At the LDA level, a sheet of GaInSSe (under an in-plane biaxial strain of +1.5%) shows a lowest Γ-point phonon frequency excluding acoustic modes (imaginary reported as negative) of 51.96 cm-1.
According to PW91, a sheet of PbSe (+2% biaxial strain in its plane) has a lowest Γ-point phonon frequency excluding acoustic modes (imaginary reported as negative) of -25.18 cm-1.
According to r2SCAN, rock-salt ScN (space group Fm-3m) (shear strain of +1.12% between the [110] and [001] directions) has a lowest Γ-point phonon frequency excluding acoustic modes (imaginary reported as negative) of 303.6 cm-1.
At the r2SCAN+rVV10 level, Pb2ZrTiO6 (space group P4mm) (-2.4% biaxial strain in the (001) plane) shows a lowest Γ-point phonon frequency excluding acoustic modes (imaginary reported as negative) of 43.94 cm-1.